Simulation summary

Compound & Symmetry & System & Method & Remark & Result \\
\hline
InGaZnO$_4$ (amorphous, low density, 5.53 g/cm³) & - & In atom (bonded to 5 O and 1 H; to 6 O without the defect; 1.95 Å from the defect) at an O vacancy holding one H (charge +1; as H on metal; the missing O was bonded to 2 In and 1 Ga; nearest metals In at 2.1 Å, In at 2.2 Å, Ga at 2.9 Å, Zn at 3.8 Å and Zn at 4.1 Å) & LAK on r2SCAN geometries & such values missed their lab check, which had only other elements; a learned potential made the glass & C_Q (e²qQ/h) of ¹¹⁵In 239 MHz \\
HF adsorbed on the Mo(110) surface precovered with 10.7 × 10^14 O atoms/cm² & - & slab area 1.12 × 10⁻¹⁴ cm² per cell & rev-vdW-DF2 & this method missed its lab check on clean surfaces; the layer has a lower arrangement that the search missed & E$_{ads}$ (negative if bound) -0.41 eV; E$_{ads}$ − E$_{ads}$(clean surface), positive if weaker -0.09 eV \\
amorphous SiO2 with 4.1 OH per nm² & - & phenol adsorbed, 1.45 nm² cell & r2SCAN+rVV10 & not checked against measurements; one patch of a glass that a learned potential made; the reference surface relaxed to a lower form; the slab has a lower form & molecular adsorption energy (negative if bound) -1.14 eV \\
bare (0001) face of ruthenium & - & MoOF4 adsorbed, 1.01 nm² of surface per supercell & transition-state theory on r2SCAN+rVV10 & the adsorbed molecule has a nearly broken bond & k$_B$ T² d ln k$_{des}$/dT for molecular desorption at 250 °C 2.39 eV; log10 A (s⁻¹), molecular desorption, 250 °C 17.6; decadic logarithm of the molecular desorption rate constant in s⁻¹ at 150 °C -10.9; decadic logarithm of the molecular desorption rate constant in s⁻¹ at 250 °C -5.4; decadic logarithm of the molecular desorption rate constant in s⁻¹ at 350 °C -1.7; decadic logarithm of the molecular desorption rate constant in s⁻¹ at 450 °C 0.9 \\
a rearranged form of hydroxylated hexagonal La2O3(0001), with OH, after replacing 0.8 OH per nm² by Br & - & 1.20 nm² cell & HSE06//r2SCAN+rVV10 & - & vacuum-referenced VBM of the slab's upper half -5.69 eV; lowest empty level of the top half of the slab, measured from vacuum -0.97 eV \\
layered hexagonal (held flat) AlN with Sc on 8.33% of the cation sites & - & clamped to the wurtzite phase's (0001) plane at 0% biaxial strain, one quasi-random Al44Sc4N48 cell & r2SCAN meta-GGA & the same calculation in HSE06 missed its lab check & computed VBM–CBM gap (counting any defect levels) 3.03 eV \\
fully strained (unrelaxed in-plane) epitaxial Pd layer on V(100) & - & - & r2SCAN+rVV10 & this method missed its lab check on wetting; the slab's magnetism may be an artefact & energy released per atom on forming the first monolayer from free gas-phase atoms (positive if exothermic) 5.58 eV; energy per atom for the first ML to go subsurface, under the outermost substrate layer 0.67 eV \\
bare amorphous Al2O3 & - & reaction Al* + ZrCl4(g) → [1 Zr in Al's place, with 1 Cl adsorbed]* + AlCl3(g) at a top Al atom (originally bonded to 3 O), 1.11 nm² cell & HSE06-D3(BJ)//r2SCAN+rVV10 & not checked against measurements; one patch of a glass that a learned potential made & energy change of the conversion reaction -0.23 eV \\
Si2N2O & Cmc21 & Al on Si's site, net spin 2 μB at charge +1 and 1 μB at charge 0 & HISS & such values missed their lab check & effective mode energy in charge state +1, one-dimensional +1/0 configuration coordinate 65 meV; reorganization energy in charge state 0, from the optimized geometry of charge state +1 1.22 eV; Huang–Rhys factor S for relaxation in charge state 0 from the geometry of charge state +1 15; effective mode energy in charge state 0, one-dimensional +1/0 configuration coordinate 74 meV; photoluminescence linewidth at 0 K for recombination of a conduction-band electron with the defect in charge state +1 0.74 eV \\
gaseous Co(SiCl3)(CO)4⁺ & - & doublet, cation of: tetracarbonyl(trichlorosilyl)cobalt & ωB97X-D3(BJ) & - & net atomic charge of cobalt in the Hirshfeld scheme 0.04 e; Hirshfeld charge on the trichlorosilyl ligand 0.15 e; minimum Hirshfeld fragment charge of one carbonyl ligand 0.19 e; most positive carbonyl ligand charge (Hirshfeld) 0.21 e; unpaired spin population on cobalt from Hirshfeld analysis 1.01; Hirshfeld spin population on the trichlorosilyl ligand -0.07 \\
wurtzite GaN:Zr with 12.5% cation-site substitution and 4.17% of cation sites vacant for charge compensation & - & cell and ions relaxed to zero stress, single Ga$_{40}$Zr$_6$N$_{48}$ SQS cell & HSE06 hybrid DFT & the same calculation in r2SCAN+rVV10 missed its lab check & in-plane optical dielectric constant (perpendicular to c) 5.35; optical dielectric constant along the c-axis 5.46 \\
CoSi$_2$ & Fm$\bar{3}$m, no. 225 & CaF2-type, (100) biaxial tension, equal in-plane strains, zero out-of-plane normal stress & r2SCAN meta-GGA & - & mean in-plane Cauchy stress at a biaxial strain of 0.8% 1.84 GPa; mean in-plane Cauchy stress at a biaxial strain of 2% 4.69 GPa; mean in-plane Cauchy stress at a biaxial strain of 4% 9.43 GPa; mean in-plane Cauchy stress at a biaxial strain of 6% 13.9 GPa; mean in-plane Cauchy stress at a biaxial strain of 8% 18.0 GPa; mean in-plane Cauchy stress at a biaxial strain of 10% 21.6 GPa \\
polar orthorhombic (Pca21) ZrO$_2$ with Ni on 6.25% of the cation sites and compensating vacancies on 3.12% of the O sites & - & 0 GPa, Zr$_{30}$Ni$_2$O$_{62}$ quasirandom supercell, single configuration, single domain, 1-axis on the long axis, 3-axis on the polarization vector as defined from cubic fluorite & r2SCAN meta-GGA & not checked against measurements & piezoelectric constant e$_{33}$ -0.78 C/m2; piezoelectric constant e$_{31}$ -0.95 C/m2; piezoelectric constant e$_{32}$ -1.44 C/m2; piezoelectric constant e$_{15}$ -0.10 C/m2; piezoelectric constant e$_{24}$ 0.78 C/m2 \\
gas-phase reaction Rh(allyl)(cod) + NH3 → Rh(NH2)(cod) + propene & - & cod: 1,5-cyclooctadiene & r2SCAN-D4//PBE0-D3(BJ) & not checked against measurements; the saddle lies below the separated products; the barrier from the reactants' complex may be much higher & one-step barrier height in enthalpy at 298 K with respect to the free reactants 51.7 kJ/mol \\
one K atom on a free-standing 1H-TaS$_2$ monolayer with a top-bottom S vacancy pair at the closest possible separation & - & initial adsorption site, periodic layer of 46 atoms per supercell & rev-vdW-DF2 & - & work function on the adatom side of the sheet 4.80 eV \\
slab of Ge(111) whose top-layer atoms are each capped with one H & - & etch step (*Ge)SiH2F + H(g) → *Ge• + SiH3F(g) (H• breaking the last Si-Ge back bond, from the Si side), simulation box with 1.25 nm² in-plane area & r2SCAN+rVV10 & - & ZPE correction to E$_{ads}$ (before reaction) 0.02 eV; zero-point contribution to ΔE$_{rxn}$ from separated reactants to separated products 0.19 eV \\
wurtzite AlN with In on 16.7% of the cation sites & - & (0001) film at +3% biaxial strain, one quasi-random Al40In8N48 cell, single domain & r2SCAN meta-GGA & the same calculation in r2SCAN+rVV10 missed its lab check & d33,f (clamped film, out-of-plane) 6.65 pm/V \\
an isolated pair of neutral Nb and Sn atoms & - & lowest electronic state found, relative to the separate atoms & scalar-relativistic MP2 & not checked against measurements & pair potential V(r) at r = 1.8 Å 7.804 eV; pair potential V(r) at r = 2 Å 2.034 eV; pair potential V(r) at r = 2.2 Å -1.125 eV; pair potential V(r) at r = 2.4 Å -2.174 eV \\
amorphous phase of In-Ga-Zn-O with 2:1:1 cation stoichiometry & - & H atom (neighbours In at 1.79 Å (which has 5 O), Zn at 1.95 Å (4 O); nearest O at 2.47 and 2.50 Å) at interstitial H (charge -1; as H on metal; nearest metals In at 1.8 Å, Zn at 2.0 Å, In at 2.8 Å, In at 2.9 Å and Ga at 2.9 Å) & r2SCAN meta-GGA & such values missed their lab check, which had only other elements; a learned potential made the glass; usually not the lowest form at this charge & quadrupolar coupling C_Q(²H) 0.064 MHz; asymmetry η$_Q$ of the quadrupole coupling tensor 0.12 \\
2×1 reconstruction of the clean Si(001) surface & - & reaction Si2H6(g) → Si2H5* + H* (dissociative adsorption; Si2H5 goes to the Ge atom and H to the Si atom) at neighbouring atoms of two dimers in one row (bare Si and bare Ge), slab model with a 2.36 nm² lateral cell & rev-vdW-DF2//r2SCAN+rVV10 & not checked against measurements & ΔE$_{ads}$ before reaction (negative if bound) -0.58 eV \\
free-standing wurtzite (P6_3mc) AlN(0001) slab with 6 cation layers & - & adsorption of OH⁻ at the positive polar face and H⁺ at the opposite face, each at an areal density of 3 per 33 Å², 2×2 cell & r2SCAN+rVV10 & not checked against measurements & mean cation–anion bond length in cation layer 1 (numbered from the positively polarized face) 1.937 Å; mean cation–anion bond length in cation layer 2 (numbered from the positively polarized face) 1.877 Å; mean cation–anion bond length in cation layer 3 (numbered from the positively polarized face) 1.890 Å; mean cation–anion bond length in cation layer 4 (numbered from the positively polarized face) 1.890 Å; mean cation–anion bond length in cation layer 5 (numbered from the positively polarized face) 1.890 Å; mean cation–anion bond length in cation layer 6 (numbered from the positively polarized face) 1.876 Å \\
beta-Si3N4 & P63/m & Os on Si's site, net spin 1 μB at charge -1 and 0 μB at charge -2, in a metastable form at charge -2 & DD-r2SCAN & one charge is never the lowest (negative U); a lower electronic state was found; such values missed their lab check & photoluminescence linewidth at 0 K for recombination of a conduction-band electron with the defect in charge state -1 0.48 eV; PL band width W(0 K) for hole capture by the -2 state 0.50 eV \\
L12 LaSn$_3$ & Pm$\bar{3}$m, no. 221 & after r2SCAN structural relaxation & PBEsol + Boltzmann transport with a constant mean free path & the same calculation in r2SCAN missed its lab check & ordinary low-field Hall coefficient R$_H$ at 295 K (negative for electrons) -0.270 ×10⁻¹⁰ m³/C \\
beta-Ga2O3 & C2/m & W on Ga's site, charge +2, spin 1/2, on the Ga site with 6 O at a mean 2.00 Å, about Cs symmetry, nucleus: O with 3 Ga at 1.91 to 2.12 Å and 1 W at 2.07 Å, 2.07 Å from the atom with the most spin, mean of 2 alike & HSE06 hybrid DFT & - & ¹⁷O HFC principal value A$_{ii}$ (lowest in magnitude) 3.10 MHz; principal component of A(¹⁷O) with the second-largest magnitude 3.66 MHz; largest-magnitude principal value of the ¹⁷O hyperfine tensor -8.08 MHz; core-polarisation term of the isotropic ¹⁷O HFCC 1.50 MHz \\